{"formula": "Ta₃V₄Sn₃C₅", "sg": "R3m, rhombohedral", "xc": "DFT (r2SCAN)", "bulk modulus [GPa]": 161}
{"formula": "Dy₃YSe₆", "sg": "R3̄, rhombohedral", "xc": "DFT (r2SCAN)", "formation energy [eV per atom]": -2.1}